Computed values

- orthorhombic CaKI2Br (Cmcm): DFT-HSE06 E_f -1.93 eV atom⁻¹